Calculated properties

When ZrSe2 (R-3m) is calculated with r2SCAN+D4, the net spin moment is 0.00 Bohr magnetons per atom.

We ran r2SCAN on Ti3N3F2 (I4/mmm) and found that its net spin moment is 0.00 Bohr magnetons per atom.